RbCaInBr6 in P-31c / r2SCAN+rVV10 / electron effective mass: 0.96 m₀
HgGeF6 in R-3 / r2SCAN / electron effective mass: 0.58 m₀
Fr<sub>2</sub>NiCl<sub>5</sub> in P4/mmm, No. 123 / r2SCAN+U+rVV10 / electron effective mass: 11.00 m₀
Ca<sub>2</sub>Ti<sub>7</sub>O<sub>16</sub> in R-3, No. 148 / r2SCAN / electron effective mass: 6.60 m₀